Computed values

A nanosheet of WSSe (in-plane strain: +1.5%, biaxial) was studied in PBEsol (remark: doubtful), where its IP equals 5.84 eV.

Within rSCAN, V₃Si (space group P6₃/mmc) (remark: doubtful: it includes the strain energy of another functional's geometry) is found to have a formation energy of -0.33 eV atom⁻¹. In experiments on V3Si (A15, Pm-3n), the formation enthalpy is -37 kcal/mol, or -0.401 eV/atom (298 K).

Within GFN1-xTB (tight binding), hcp Cu ((112̄0) biaxial strain, ε = -2.4%) is found to have a lowest optical phonon frequency at Γ (imaginary shown as negative) of 70.78 cm⁻¹.

Within ADP (force field), alpha-Zr (space group P6₃/mmc) ((0001) biaxial strain, ε = -2.4%) (remark: without LO-TO splitting) is found to have a highest phonon wavenumber at q = 0 (without LO–TO splitting) of 175 cm⁻¹.